Simulation summary

We ran DFT-HSE06 on AmPtSr2O6 in P21/c and found that its theoretical E_g is 2.00 eV.